DFT results

Ti$_{2}$CSe [R3m, no. 160]
functional: r²SCAN
calculated E$_{g}$: 0.0 eV

Ac$_{2}$ZnRhO$_{6}$ [P2$_{1}$/c, no. 14]
functional: HSE06
calculated E$_{g}$: 1.6 eV

ScMgAl$_{2}$ [Cmcm, no. 63]
functional: r²SCAN
real dielectric function ε$_{1}$(633 nm): 0.60
imaginary part of the relative permittivity at 633 nm: 26

CAs$_{2}$O$_{5}$ [P1, no. 1]
functional: r²SCAN
r2SCAN band gap without spin-orbit coupling: 4.45 eV

Ca$_{2}$Pt$_{2}$Ga [C2/c, no. 15]
functional: r²SCAN
elastic tensor component C$_{46}$: 3.5 GPa

Y$_{6}$PSe$_{2}$S$_{3}$ [C2/m, no. 12]
functional: r²SCAN
intensity reflection coefficient at 450 nm: 8 %
intensity reflection coefficient at 550 nm: 47 %
intensity reflection coefficient at 633 nm: 69 %
intensity reflection coefficient at 650 nm: 72 %

Ti4C3N [R-3m]
functional: r²SCAN
B$_{0}$: 271 GPa

KLiMg$_{2}$Br$_{6}$ [C2/c, no. 15]
functional: r2SCAN+rVV10
electron effective mass at 6° from the c axis: 0.38 m_e
m$_{e}$* at 6° from the (100) plane normal: 0.41 m_e
electron effective mass along the b axis: 0.42 m_e